Task: estimate the LAK on r2SCAN geometries result for an O atom (bonded to 2 In and 2 Ga; 3.33 Å from the defect) at an O vacancy holding one H (charge +1; as H on metal; the missing O was bonded to 2 In and 1 Zn; nearest metals Zn at 1.9 Å, In at 2.1 Å, In at 2.3 Å, Ga at 3.2 Å and Ga at 3.3 Å) in amorphous InGaZnO4 cooled from the melt at 270 K/ps (remark: such values missed their lab check; a learned potential made the glass).
Answer: ¹⁷O NMR quadrupolar coupling parameter C_Q 3.05 MHz